{"compound": "NaH4PO8S", "space_group": "P21, no. 4", "method": "r2SCAN+rVV10", "shortest H–O bond length [angstrom]": 1.00, "shortest S–O bond length [angstrom]": 1.45, "shortest P–O bond length [angstrom]": 1.51, "shortest Na–O bond length [angstrom]": 2.32}
{"compound": "Ni9Mg2O13", "space_group": "C2/m, no. 12", "method": "r2SCAN+U", "shortest Ni–O bond length [angstrom]": 1.90, "shortest Mg–O bond length [angstrom]": 2.03}
{"compound": "ZnSrAsO", "space_group": "P-3m1, no. 164", "method": "DFT (r2SCAN)", "shortest Zn–O bond length [angstrom]": 2.11, "As–As nearest-neighbor distance [angstrom]": 2.44, "shortest Sr–O bond length [angstrom]": 2.46}
{"compound": "MgGaN", "space_group": "P4/nmm", "method": "DFT (r2SCAN)", "shortest Ga–N bond length [angstrom]": 1.85, "shortest Mg–N bond length [angstrom]": 2.14}
{"compound": "barium tetrachloroaluminate", "space_group": "P2/c, no. 13", "method": "r2SCAN+rVV10", "shortest Al–Cl bond length [angstrom]": 2.14, "shortest Ba–Cl bond length [angstrom]": 3.14}
{"compound": "Rb2Hg3Te4", "space_group": "Pbcn", "method": "r2SCAN+rVV10", "shortest Hg–Te bond length [angstrom]": 2.71, "shortest Rb–Te bond length [angstrom]": 3.64}
{"compound": "CaNaAsO4", "space_group": "Pnma, no. 62", "method": "DFT (r2SCAN)", "shortest As–O bond length [angstrom]": 1.68, "shortest Ca–O bond length [angstrom]": 2.30, "shortest Na–O bond length [angstrom]": 2.37}
{"compound": "BaCa(O2)2", "space_group": "P-1", "method": "DFT (r2SCAN)", "O–O nearest-neighbor distance [angstrom]": 1.47, "shortest Ca–O bond length [angstrom]": 2.28, "shortest Ba–O bond length [angstrom]": 2.69}
{"compound": "1T-cobalt ditelluride", "method": "r2SCAN+rVV10", "shortest Co–Te bond length [angstrom]": 2.53}
{"compound": "HfCaSi2O7", "space_group": "C2, no. 5", "method": "DFT (r2SCAN)", "shortest Si–O bond length [angstrom]": 1.61, "shortest Hf–O bond length [angstrom]": 2.06, "shortest Ca–O bond length [angstrom]": 2.27}
{"compound": "Zn2NI", "space_group": "Pnma", "method": "DFT (r2SCAN)", "shortest Zn–N bond length [angstrom]": 1.89, "shortest Zn–I bond length [angstrom]": 2.95}
{"compound": "LiSiON", "space_group": "Pca21", "method": "DFT (r2SCAN)", "shortest Si–O bond length [angstrom]": 1.60, "shortest Si–N bond length [angstrom]": 1.75, "shortest Li–O bond length [angstrom]": 1.90}
{"compound": "RhZnAgF6", "space_group": "P-31c, no. 163", "method": "DFT (r2SCAN)", "shortest Rh–F bond length [angstrom]": 1.99, "shortest Zn–F bond length [angstrom]": 2.04, "shortest Ag–F bond length [angstrom]": 2.43}
{"compound": "HfY2O5", "space_group": "Pnma, no. 62", "method": "DFT (r2SCAN)", "shortest Hf–O bond length [angstrom]": 1.98, "shortest Y–O bond length [angstrom]": 2.18}
{"compound": "MnCa2As2", "space_group": "Cmc21, no. 36", "method": "DFT (r2SCAN)", "shortest Mn–As bond length [angstrom]": 2.53, "shortest Ca–As bond length [angstrom]": 2.89}
{"compound": "AlCuSeS", "space_group": "Cc, no. 9", "method": "DFT (r2SCAN)", "shortest Al–S bond length [angstrom]": 2.27, "shortest Cu–S bond length [angstrom]": 2.29, "shortest Al–Se bond length [angstrom]": 2.39}
{"compound": "VW3Se8", "space_group": "P-6m2", "method": "r2SCAN+rVV10", "shortest V–Se bond length [angstrom]": 2.48, "shortest W–Se bond length [angstrom]": 2.53}
{"compound": "TaSc3O7", "space_group": "C2221, no. 20", "method": "DFT (r2SCAN)", "shortest Ta–O bond length [angstrom]": 1.89, "shortest Sc–O bond length [angstrom]": 2.05}
{"compound": "calcium diazenide", "space_group": "I4/mmm, no. 139", "method": "DFT (r2SCAN)", "N–N nearest-neighbor distance [angstrom]": 1.26, "shortest Ca–N bond length [angstrom]": 2.35}
{"compound": "SnTi3O8", "space_group": "P2, no. 3", "method": "DFT (r2SCAN)", "shortest Ti–O bond length [angstrom]": 1.85, "shortest Sn–O bond length [angstrom]": 2.02}
{"compound": "Cr3Al2CoS8", "space_group": "R3m, no. 160", "method": "DFT (r2SCAN)", "shortest Co–S bond length [angstrom]": 2.27, "shortest Al–S bond length [angstrom]": 2.28, "shortest Cr–S bond length [angstrom]": 2.37}
{"compound": "Zn2Sr2Sb2O", "space_group": "P63/mmc, no. 194", "method": "DFT (r2SCAN)", "shortest Zn–O bond length [angstrom]": 2.01, "shortest Sr–O bond length [angstrom]": 2.57, "shortest Zn–Sb bond length [angstrom]": 2.68, "shortest Sr–Sb bond length [angstrom]": 3.36}
{"compound": "Ba3Sr2Si2N6", "space_group": "C2/c", "method": "DFT (r2SCAN)", "shortest Si–N bond length [angstrom]": 1.74, "shortest Sr–N bond length [angstrom]": 2.51, "shortest Ba–N bond length [angstrom]": 2.65}
{"compound": "Mg2BN2Br", "space_group": "C2/c", "method": "DFT (r2SCAN)", "shortest B–N bond length [angstrom]": 1.34, "shortest Mg–N bond length [angstrom]": 2.07, "shortest Mg–Br bond length [angstrom]": 2.72}
{"compound": "C4H14MnN8O6", "space_group": "P-1, no. 2", "method": "r2SCAN+rVV10", "shortest O–H bond length [angstrom]": 0.98, "shortest C–H bond length [angstrom]": 1.08, "N–N nearest-neighbor distance [angstrom]": 1.27, "shortest C–N bond length [angstrom]": 1.33, "shortest Mn–O bond length [angstrom]": 2.10}
{"compound": "CdI2-type platinum dioxide", "method": "r2SCAN+rVV10", "shortest Pt–O bond length [angstrom]": 2.03}
{"compound": "YSrF5", "space_group": "C2/c, no. 15", "method": "DFT (r2SCAN)", "shortest Y–F bond length [angstrom]": 2.24, "shortest Sr–F bond length [angstrom]": 2.53}
{"compound": "AlF3", "space_group": "P4/mbm", "method": "DFT (r2SCAN)", "shortest Al–F bond length [angstrom]": 1.78}
{"compound": "Nb3NiSe6", "space_group": "P6322, no. 182", "method": "DFT (r2SCAN)", "shortest Ni–Se bond length [angstrom]": 2.52, "shortest Nb–Se bond length [angstrom]": 2.60}
{"compound": "V2Sc4O9", "space_group": "P-3c1, no. 165", "method": "r2SCAN+U", "shortest V–O bond length [angstrom]": 2.00, "shortest Sc–O bond length [angstrom]": 2.05}
{"compound": "NbHfO4", "space_group": "I41md, no. 109", "method": "DFT (r2SCAN)", "shortest Nb–O bond length [angstrom]": 2.00, "shortest Hf–O bond length [angstrom]": 2.06}
{"compound": "Cu2HgSnTe3S", "space_group": "Cm", "method": "r2SCAN+rVV10", "shortest Cu–S bond length [angstrom]": 2.27, "shortest Sn–S bond length [angstrom]": 2.49, "shortest Cu–Te bond length [angstrom]": 2.56, "shortest Hg–S bond length [angstrom]": 2.63}